[B3LYP-D4/C-PCM] the third transition state in the aqueous cleavage of the Si-N bond of Si(NHSiH3)(OH)2-NHSiH3 (a cluster model of silicon nitride) by HF2⁻ with NH4⁺, 3 further explicit waters, etchant at 1 mol/L, its parts already together, associative path; at this point: Si-N breaks: Si–N distance to the leaving group = 2.325 Å, unsigned wavenumber of the imaginary mode = 105 cm-1
[ωB97M-V/SMD//B3LYP-D4] HF-induced Ge–F bond rupture in Ge(OH)3-F in aqueous media, explicit solvation by 3 further H2O, 1 mol dm⁻³ etchant, by an associative mechanism (remark: this method missed its lab check): in vacuo electronic energy contribution to the free energy of activation at 25 °C = -29.1 kJ mol⁻¹, continuum solvation contribution to the Gibbs energy of activation at 25 °C = -3.2 kJ mol⁻¹, zero-point vibrational energy (ZPVE) contribution to the Gibbs energy of activation at 25 °C = 5.8 kJ mol⁻¹, ΔH‡_thermal (25 °C, excl. ZPE) = -1.9 kJ mol⁻¹, −TΔS‡ at 25 °C = 54.0 kJ mol⁻¹
[rev-vdW-DF2] Si-terminated hexagonal MoSi2(10-11) slab with F in a subsurface interstitial position, F coverage 5.6 atoms/nm² (4 per cell), most weakly bound atom at its most stable subsurface site within 2.15 Å of the surface, the rest staying adsorbed (remark: metastable, as a structure with a displaced host atom lies lower): smallest of the three fluorine vibration frequencies in the rigid-lattice approximation = 209 cm-1, F vib. freq. (fixed host, 2nd highest of 3 modes) = 347 cm-1, wavenumber ν̃ of the highest of three localised fluorine vibrations in a static lattice = 526 cm-1
[rev-vdW-DF2] clean monoclinic ZrO2(-111), ordered monolayer of the phosphonic acid C6H6F9O3P (R-PO(OH)2 → RPO3H* + H*, R = 1H,1H,2H,2H-perfluorohexyl, H* on a surface anion), areal density 2.25 nm⁻², 1-molecule supercell (remark: this kind of calculation missed its lab check; protons moved, so the layer isn't quite the equation's product): monolayer thickness (top atom of the uncoated surface to top atom of the molecules, excluding H) = 6.9 Å
[r2SCAN+rVV10//rev-vdW-DF2] dissociation of adsorbed SiH4 into adsorbed SiH3 and H on Si-precovered Ir(211) (3.7 Si atoms per nm²), simulation cell of 1.09 nm² in the surface plane (remark: the same calculation in rev-vdW-DF2 missed its lab check on clean surfaces' barriers; no saddle was found on the path; a reactant or product has no intact minimum; further bonds break past the saddle): E_a,app along the proposed path (gas-phase reactant as reference) = -0.18 eV
[PBEsol] fcc Ni, diffusion of the Sn(Ni)-V(Ni) complex, path: the lowest for long-range travel (remark: the same calculation in RPBE missed its lab check): activation volume for migration (positive when the barrier increases with pressure) = 1.8 Å3, lowest slope of migration energy vs. tensile biaxial strain in the (111) plane among hop orientations = -45 meV/%, dE_m/dε for in-plane biaxial strain, (111) plane (ε > 0 in tension, max. over orientations) = -25 meV/%, minimum strain derivative of the migration barrier over orientations, uniaxial stress along [100] (tensile strain positive) = -93 meV/%, maximum strain derivative of the migration barrier over orientations, uniaxial stress along [100] (tensile strain positive) = 49 meV/%
[r2SCAN ΔSCF on r2SCAN+rVV10 geometries] fluorinated wurtzite ZnO(10-10) (F coverage 11.9 nm⁻²), Cl atom (in BCl2; bonded to B; one of 2 alike) of reacted BCl3 (split into BCl2 (on O) and Cl (on Zn)), adsorbed at a surface density of 0.75 × 10¹⁴ per cm² (remark: not checked against measurements; the surface is metastable, as it has a lower form; other products may be lower): Cl 2p3/2 core-level shift (CLS) from the line of Cl bound to B in gas-phase BCl3 = -0.49 eV, initial-state contribution to the chlorine 2p3/2 chemical shift from chlorine bonded to boron in BCl3 vapour = 0.72 eV, screening contribution to the Cl 2p3/2 binding energy shift with respect to Cl bound to B in gaseous BCl3 = -1.21 eV
[r2SCAN+rVV10] monolayer In2S2Se in the α-In2Se3 structure with atomic sequence S–In–S–In–Se from bottom to top, reversed polarity (4-fold metal at top), cell clamped to the polar one (4-fold metal at bottom) (remark: not checked against measurements): calculated energy band gap = 1.89 eV
[r2SCAN] amorphous In-Ga oxide (In:Ga = 1:2), O atom (bonded to 1 In and 2 Ga; 2.70 Å from the defect) at an O vacancy with two H 3.5 and 4.1 Å away (charge 0; as two H on metals; the missing O was bonded to 1 In and 2 Ga; the metals nearest to the vacant site are Ga at 2.0 Å, In at 2.0 Å, Ga at 2.3 Å, In at 3.0 Å and In at 3.5 Å) (remark: such values missed their lab check; a learned potential made the glass): ¹⁷O NMR quadrupolar coupling parameter C_Q = 6.66 MHz, asymmetry parameter η of the electric field gradient tensor = 0.29
[DD-r2SCAN + one-dimensional multiphonon theory with HSE06 coupling] rutile TiO2, Hg substituting for Ti, μ_tot(q = +1) = 1 μB, μ_tot(q = 0) = 0 μB (remark: one charge is never the lowest (negative U); depends on the cell's size; other routes probably dominate; such values missed their lab check badly, and real capture can be far faster): direct multiphonon-emission cross section for conduction-band electron capture at 300 K, q = +1 = 3.2e-21 cm²
[LDA] polar Pca2₁ phase of HfO2 with 6.25 cat.% Y and compensating vacancies on 1.56% of O sites, (111) film, +1% biaxial strain, Hf30Y2O63 SQS cell, homogeneous polarization switching with polar and spacer layers interchanged (remark: not checked against measurements): energy of the switched state relative to the initial state, with the dopant sites unchanged = 15.6 meV per formula unit, P_s along c (ΔP/2) = 49.1 μC/cm²
[ωB97X-D3(BJ)] gas-phase ligand-exchange reaction MoO2Cl2 + In(CH3)3 → MoO2(CH3)Cl + In(CH3)2Cl: r(Mo–Cl) of the reacting bond in the first reactant = 2.24 Å, Mo–Cl Mayer bond order in the first reactant (reacting bond) = 1.00, Hirshfeld atomic charge on molybdenum in reactant 1 = 0.89 e, In–C interatomic distance for the bond undergoing reaction in the second reactant = 2.15 Å, second-reactant Mayer bond order for the In–C bond that undergoes reaction = 1.03, Hirshfeld charge at the In center of the second reactant = 0.60 e
[HSE06] wurtzite GaN, S substituting for N complexed with a Ga vacancy, charge +1, spin 3/2, about C3v symmetry, nucleus: N with 4 Ga at 1.94 to 1.96 Å, 2.98 Å from the atom with the most spin, mean of 6 alike (remark: the ground state is unsure): isotropic hyperfine parameter A_iso of ¹⁴N = 1.36 MHz, nitrogen-14 anisotropic hyperfine parameter (A∥ − a)/2 = 0.70 MHz, ¹⁴N quadrupole coupling constant e²qQ/h = -0.07 MHz, N↑ − N↓ in the atom's Voronoi cell = 0.035 electrons, spin-up minus spin-down s occupation in the atom's PAW sphere = 0.002 electrons, p-orbital spin population in the atom's PAW sphere = 0.026 electrons
[LAK on r2SCAN geometries] amorphous InZnO_x (In/Zn = 1/1), O atom (bonded to 3 In and 1 Zn; 3.10 Å from the defect) at an O vacancy holding two H (charge +2; as one H on metal and a hydroxyl; the missing O was bonded to 2 In and 2 Zn; nearest metals Zn at 1.9 Å, In at 2.1 Å, Zn at 2.6 Å, In at 3.0 Å and In at 3.6 Å) (remark: such values missed their lab check; a learned potential made the glass; the sign means little, as η is near 1): ¹⁷O NMR quadrupolar coupling parameter C_Q = 3.35 MHz
[HSE06 (relaxed in HSE06)] Cl on O's site in amorphous Ga-Zn oxide (Ga:Zn = 1:2), mean over sites (remark: a learned potential made the glass; not checked against measurements): ΔE_rxn of O vacancy filling (½Cl2 reference, charge 0 → +1, E_F = E_C, negative when favored) = -1.60 eV, ΔE_rxn of O vacancy filling (½Cl2 reference, charge +2 → +1, E_F = E_C, negative when favored) = -2.52 eV
[r2SCAN] amorphous In-Zn oxide (In:Zn = 5:1), O atom (bonded to 3 In; 3.69 Å from the defect) at an O vacancy with one H 2.1 Å away (charge -1; as H on metal; the missing O was bonded to 3 In; the metals nearest to the vacant site are In at 1.7 Å, In at 1.8 Å, In at 2.2 Å, In at 3.6 Å and In at 3.9 Å) (remark: such values missed their lab check; a learned potential made the glass; the structure isn't a minimum in HSE06; metals trap two of the electrons, and in HSE06 such forms are almost never as stable as charge +1): ¹⁷O NMR quadrupolar coupling parameter C_Q = 5.63 MHz, asymmetry parameter η of the electric field gradient tensor = 0.49